Calculations on CuCdO₂ [I4₁/amd, no. 141] with r2SCAN yield a net magnetization of 0.00 μ_B/atom.